Calculated properties

Ni$_2$Sc$_2$Ti in Immm was studied in DFT-r2SCAN, where its Drude plasma energy ħΩ_p equals 3.02 eV, its Fermi velocity v$_F$ (rms) equals 2.52 ×10⁵ m/s, its interconnect figure of merit ρλ equals 14.6 ×10⁻¹⁶ Ω m², its minimum plasma frequency equals 2.94 eV, its maximum plasma frequency equals 3.12 eV and its product of resistivity and electron mean free path along the most favourable axis equals 13.1 ×10⁻¹⁶ Ω m².
C$_{12}$H$_{32}$S$_2$Si$_4$ in P-1 was studied in r²SCAN+rVV10, where its electron effective mass equals 1.50 m_0.
Within DFT-r2SCAN, Ca3Pd2Au4 in C2/m is found to have a density of electronic states at ε$_F$ of 0.39 per eV per atom.
Within DFT-r2SCAN, Al$_2$Hf$_3$Nb$_3$ in Pmmm is found to have a Drude plasma energy ħΩ_p of 3.44 eV, a Fermi velocity v$_F$ (rms) of 2.95 ×10⁵ m/s, an interconnect figure of merit ρλ of 14.1 ×10⁻¹⁶ Ω m², a minimum plasma frequency of 2.92 eV, a maximum plasma frequency of 3.99 eV and a product of resistivity and electron mean free path along the most favourable axis of 10.2 ×10⁻¹⁶ Ω m².
LuMoO$_6$Ra$_2$ in Immm was studied in r²SCAN+U shifted to the HSE06 gap, where its long-wavelength refractive index equals 2.30, its electronic part of the relative permittivity (ε$_{el}$) equals 5.27, its RI at 589 nm equals 2.41, its static electronic birefringence equals 0.048, its birefringence (λ = 589 nm) equals 0.578 and its threshold energy for direct absorption of 1 per micrometer equals 1.60 eV.
AgMgAsO4 in I-4 was studied in DFT-r2SCAN, where its absolute value of eQV_zz/h at the oxygen nucleus equals 7.34 MHz and its highest nuclear quadrupole resonance frequency of oxygen equals 2.15 MHz.
Within DFT-r2SCAN, Hf$_2$InTi in P4/mmm is found to have a density of electronic states at ε$_F$ of 0.35 per eV per atom.
Within DFT-HSE06, Nb$_3$Se$_8$W in Cm is found to have a calculated spin-resolved band gap (one channel) of 0.69 eV.
Sb$_2$Se$_4$Sr in Cmcm was studied in r²SCAN+rVV10, where its average QTAIM atomic volume of Sr equals 19.9 Å^3, its average QTAIM atomic volume of Sb equals 21.9 Å^3 and its average QTAIM atomic volume of Se equals 32.7 Å^3.
In$_4$MnS$_8$Zn in Cm was studied in r²SCAN+rVV10, where its volume equals 23.1 Å³ per atom.
C$_{15}$H$_{20}$O$_2$ in Cc was studied in r²SCAN+rVV10, where its volume equals 8.8 Å³ per atom.
AlGa$_2$Rh$_5$ in Pbam was studied in DFT-r2SCAN, where its imaginary part of the interband dielectric function at 0.5 eV equals 76, its imaginary part of the interband dielectric function at 0.75 eV equals 71, its imaginary part of the interband dielectric function at 1 eV equals 49, its imaginary part of the interband dielectric function at 1.25 eV equals 40, its imaginary part of the interband dielectric function at 1.5 eV equals 34 and its imaginary part of the interband dielectric function at 2 eV equals 29.
FeSc$_2$ in C2/m was studied in DFT-r2SCAN, where its avg. Bader charge (Sc) equals 1.06 e and its avg. Bader charge (Fe) equals -2.12 e.
Within DFT-r2SCAN, MgRuY$_2$ in Pnma is found to have a reflectance (λ = 450 nm) of 59 %, a reflectance (λ = 550 nm) of 55 %, a reflectance (λ = 633 nm) of 56 % and a reflectance (λ = 650 nm) of 56 %.
Pd6Ge2S in P-62m was studied in DFT-r2SCAN, where its ε′(633 nm) equals -5.5 and its Im(ε) at 633 nm equals 24.
Within r²SCAN shifted to the HSE06 gap, H$_3$Li$_3$N$_2$ in Pm is found to have a threshold energy for direct absorption of 1 per micrometer of 3.48 eV, a calculated offset of the absorption onset above the band gap of 0.18 eV, a threshold energy for direct absorption of 10 per micrometer of 5.04 eV, a direct absorption coefficient at 589 nm of 0.00 per μm and an ideal solar cell efficiency for a 0.5 μm thick absorber with direct absorption only of 1.2 %.
GaIn$_7$O$_{12}$ in C2/c was studied in r²SCAN with spin–orbit coupling, where its SOC-induced valence-band spin splitting equals 0.00 meV, its linear spin-splitting coefficient for holes equals 0.00 eV Å, its magnitude of the conduction-band spin splitting equals 0.00 meV and its CB spin-splitting coefficient α equals 0.00 eV Å.
Within DFT-r2SCAN, AuHf$_2$In in P4/mmm (remark: metallic, and in good metals electrons carry most of the heat) is found to have a K/μ of 2.35, a longitudinal wave velocity of 3.78 km/s, a shear sound velocity of 1.97 km/s, an average sound velocity of 2.20 km/s, a θ$_D$ of 241 K and a theoretical minimum κ$_L$ of 0.58 W/mK.
Within r²SCAN+U, O$_6$PaV$_3$ in R3 is found to have a formation enthalpy of -2.85 eV per atom.
Within DFT-r2SCAN, AgHf$_3$Mo$_2$ in P4/mmm is found to have a closest Hf–Mo contact distance of 2.80 Å and a closest Hf–Ag contact distance of 3.00 Å.
CsGdS$_4$ in P4/nbm was studied in r²SCAN+rVV10, where its electric field gradient V$_{zz}$ at Cs equals -12.8 ×10²¹ V/m², its EFG asymmetry parameter η at the Cs site equals 0.00, its absolute value of eQV_zz/h at the cesium nucleus equals 1.06 MHz, its highest nuclear quadrupole resonance frequency of cesium equals 0.228 MHz, its electric field gradient V$_{zz}$ at Gd equals 3.77 ×10²¹ V/m² and its EFG asymmetry parameter η at the Gd site equals 0.00.
Within r²SCAN+rVV10, BrCs$_2$I$_5$Ti in I4mm is found to have a closest Ti–Br contact distance of 2.49 Å, a closest Ti–I contact distance of 2.77 Å and a closest Cs–I contact distance of 3.99 Å.
AsCa$_4$NSe in I4mm was studied in DFT-r2SCAN, where its electric field gradient V$_{zz}$ at As equals -4.65 ×10²¹ V/m², its EFG asymmetry parameter η at the As site equals 0.00, its absolute value of eQV_zz/h at the arsenic nucleus equals 34.9 MHz, its highest nuclear quadrupole resonance frequency of arsenic equals 17.5 MHz, its electric field gradient V$_{zz}$ at N equals 2.03 ×10²¹ V/m² and its EFG asymmetry parameter η at the N site equals 0.00.
Within DFT-r2SCAN, RhSn$_4$ in I4$_1$/acd is found to have a density of electronic states at ε$_F$ of 0.35 per eV per atom.
Br$_2$CeO in P2$_1$/m was studied in r²SCAN+rVV10, where its bromine 4p occupation number per atom equals 5.2 and its Br 4p-band center vs. VBM (occupied states) equals -1.24 eV.
Be3Mn4Ge3O12S in P-43n was studied in r²SCAN+U, where its closest Be–O contact distance equals 1.64 Å, its closest Ge–O contact distance equals 1.75 Å, its closest Mn–O contact distance equals 2.06 Å and its closest Mn–S contact distance equals 2.45 Å.
Within DFT-r2SCAN, AuNb$_6$V in Cmmm is found to have an avg. Bader charge (Nb) of 0.24 e, an avg. Bader charge (V) of 0.23 e and an avg. Bader charge (Au) of -1.65 e.
Cu$_2$HfP$_2$ in P-3m1 was studied in DFT-r2SCAN, where its electric field gradient V$_{zz}$ at Hf equals -3.01 ×10²¹ V/m², its EFG asymmetry parameter η at the Hf site equals 0.00, its absolute value of eQV_zz/h at the hafnium nucleus equals 246 MHz, its highest nuclear quadrupole resonance frequency of hafnium equals 52.6 MHz, its electric field gradient V$_{zz}$ at Cu equals 0.68 ×10²¹ V/m² and its EFG asymmetry parameter η at the Cu site equals 0.00.
Within DFT-r2SCAN, AlPdY$_2$ in Fm-3m is found to have a volume-normalized absorption cross section of a small nanosphere in water (400–700 nm) of 21 μm²/μm³ and a volume-normalized absorption cross section of a small nanosphere in water (700–1350 nm) of 11 μm²/μm³.
GeO$_8$SrV$_2$ in P-3 was studied in DFT-r2SCAN, where its E above hull equals 27 meV atom⁻¹, its cohesive energy equals 5.70 eV per atom and its ρ equals 3.98 g/cm3.
Within DFT-r2SCAN, the 193Ir Mössbauer spectrum of Ir$_6$MoTi in P-6m2 is found to have an average Mössbauer isomer shift (IS) referenced to iridium metal of 0.62 mm/s.
Co$_2$HfSb$_2$Ti in Pm was studied in DFT-r2SCAN, where its energy separation between the two highest valence bands equals 0.00 eV.